Computed values

According to DFT-LDA, orthorhombic TaNbWC₃ in Imm2, orthorhombic has a DOS near E_F (about ±0.2 eV) of 0.399 states/eV per atom.
At the DFT (PBEsol) level, rhombohedral TiCrC₂ in R-3m, rhombohedral (-3.6% uniaxial strain along [0001], other dimensions held) shows a DOS near E_F (about ±0.2 eV) of 0.527 states/eV per atom, a mean magnitude of the group velocity on the Fermi surface of 2.864 10⁵ m/s, a total energy per atom referenced to zero strain of 21.88 meV per atom and a σ_uniaxial (tensile > 0) of -22.13 GPa.
According to r2SCAN meta-GGA, SrCaNb2O6 in P4/mmm has a DOS near E_F (about ±0.2 eV) of 0.233 states/eV per atom.
At the vdW-DF-C09 level, orthorhombic TiWSi₄ in Amm2, orthorhombic shows a DOS near E_F (about ±0.2 eV) of 0.532 states/eV per atom.
According to RPBE, rhombohedral SnCdTe₂ in R-3m, rhombohedral has a DOS near E_F (about ±0.2 eV) of 0.240 states/eV per atom and a mean magnitude of the group velocity on the Fermi surface of 6.104 10⁵ m/s.
According to PBEsol+SOC, L21 AuCuZn₂ has a DOS near E_F (about ±0.2 eV) of 0.246 states/eV per atom and a mean magnitude of the group velocity on the Fermi surface of 13.15 10⁵ m/s.
According to DFT (PBEsol), monoclinic CoPt₂RuSi₄ in Pm, monoclinic (at 1.5 GPa) has a DOS near E_F (about ±0.2 eV) of 0.290 states/eV per atom and a maximum site-projected spin moment of 0.086 μB.
According to r2SCAN meta-GGA, orthorhombic VGeSi in Fdd2, orthorhombic (+1.5% uniaxial strain along [100], other dimensions held) has a DOS near E_F (about ±0.2 eV) of 0.561 states/eV per atom, a total energy per atom referenced to zero strain of 3.078 meV per atom and a σ_uniaxial (tensile > 0) of 4.867 GPa.
According to r2SCAN meta-GGA, tetragonal lithium nickel oxide in P4/mmm, tetragonal has a DOS near E_F (about ±0.2 eV) of 0.360 states/eV per atom, a mean magnitude of the group velocity on the Fermi surface of 3.857 10⁵ m/s, a spin polarisation of the electronic states near the Fermi level of -11.76 % and a maximum site-projected spin moment of 1.328 μB.
According to r2SCAN meta-GGA, alpha-yttrium (-0.75% uniaxial strain along [11-20]) has a DOS near E_F (about ±0.2 eV) of 1.881 states/eV per atom, a mean magnitude of the group velocity on the Fermi surface of 2.766 10⁵ m/s, a total energy per atom referenced to zero strain of 0.436 meV per atom and a σ_uniaxial (tensile > 0) of -0.488 GPa.
At the DFT (PBEsol) level, trigonal HfNbCN in P3m1, trigonal shows a DOS near E_F (about ±0.2 eV) of 0.653 states/eV per atom and a mean magnitude of the group velocity on the Fermi surface of 3.039 10⁵ m/s.
At the PW91 level, α-tin monoxide shows a DOS near E_F (about ±0.2 eV) of 0.035 states/eV per atom.
According to DFT (PBE), cubic Cu₂AuIn in F-43m, cubic (at 4 GPa) has a DOS near E_F (about ±0.2 eV) of 0.258 states/eV per atom and a mean magnitude of the group velocity on the Fermi surface of 12.97 10⁵ m/s.
At the DFT (PBE) level, trigonal CoNiCu in P3m1, trigonal (-3% uniaxial strain along [1-100]) shows a DOS near E_F (about ±0.2 eV) of 1.116 states/eV per atom, a mean magnitude of the group velocity on the Fermi surface of 2.911 10⁵ m/s, a spin polarisation of the electronic states near the Fermi level of -69.11 %, a maximum site-projected spin moment of 1.647 μB, a total energy per atom referenced to zero strain of 6.808 meV per atom and a σ_uniaxial (tensile > 0) of -6.652 GPa.
According to rev-vdW-DF2, orthorhombic ScBN₂ in Pmm2, orthorhombic (on the lattice of AlBN2) has a DOS near E_F (about ±0.2 eV) of 0.180 states/eV per atom.
According to DFT (PBEsol), Sr2ZrRuO6 in I4/m has a DOS near E_F (about ±0.2 eV) of 0.271 states/eV per atom, a spin polarisation of the electronic states near the Fermi level of -92.96 % and a maximum site-projected spin moment of 1.345 μB.
According to DFT (PBE), monoclinic Fe₂Pt₃Ni₃ in C2/m, monoclinic has a DOS near E_F (about ±0.2 eV) of 1.056 states/eV per atom, a spin polarisation of the electronic states near the Fermi level of -55.09 % and a maximum site-projected spin moment of 2.814 μB.
At the DFT (PBE) level, monoclinic PtAg₃ in P2/m, monoclinic shows a DOS near E_F (about ±0.2 eV) of 0.351 states/eV per atom and a mean magnitude of the group velocity on the Fermi surface of 8.124 10⁵ m/s.
At the r2SCAN meta-GGA level, hexagonal zirconium carbide in P6₃mc, hexagonal (remark: doubtful) shows a DOS near E_F (about ±0.2 eV) of 0.055 states/eV per atom.
At the r2SCAN meta-GGA level, hexagonal Ba₃Hg₃As₂P in P-6, hexagonal shows a DOS near E_F (about ±0.2 eV) of 0.382 states/eV per atom.
According to r2SCAN meta-GGA, Re2CuGa in P4/mmm (on the lattice of Re2AgGa) has a DOS near E_F (about ±0.2 eV) of 0.626 states/eV per atom and a mean magnitude of the group velocity on the Fermi surface of 4.085 10⁵ m/s.
According to DFT-LDA, monoclinic Cu₂In₃ in C2/m, monoclinic (at 5 GPa) has a DOS near E_F (about ±0.2 eV) of 0.336 states/eV per atom.
According to WC, PtCo3Ge2Si2 in Pm (-1% uniaxial strain along [001]) has a DOS near E_F (about ±0.2 eV) of 0.434 states/eV per atom.
At the PBE+SOC level, monoclinic SbGa₃PAs₃ in Pm, monoclinic shows a DOS near E_F (about ±0.2 eV) of 0.157 states/eV per atom.